Simulation summary

r2SCAN+rVV10 with HSE06 band edges run on orthorhombic Ba3P4(010)/orthorhombic InGaN2(100) [wurtzite (11-20)] stack, lattice match 2 finished: VBO (film − the substrate) = 0.978 eV, CBO (film − the substrate) = 0.454 eV
r2SCAN+rVV10 with HSE06 band edges run on Pnma GdScO3(001) on R-3m Ba2NF(10-14) (remark: 4f levels left out) finished: VBO (film − the substrate) = -1.84 eV, CBO (film − the substrate) = 2.61 eV